* Mg$_4$FePt$_5$Pd$_4$ (space group Cm), middle pair: GGA-PBEsol density of electronic states g(E) within roughly 0.4 eV on either side of the Fermi level 0.622 states/eV per atom, spin polarization ratio near the Fermi energy -23.94 %, total magnetic moment per cell 7.146 Bohr magnetons, maximum spin magnetic moment on a single atom 3.117 Bohr magnetons, pair interaction energy (negative = attractive) 0.946 eV
* NbMnRuIr (space group F$\bar{4}$3m), Ir$_{\mathrm{Mn}}^{0}$, 32-atom cell: HSE density of electronic states g(E) within roughly 0.4 eV on either side of the Fermi level 0.202 states/eV per atom, spin polarization ratio near the Fermi energy 8.67 %, total magnetic moment per cell 36.5 Bohr magnetons, maximum spin magnetic moment on a single atom 4.274 Bohr magnetons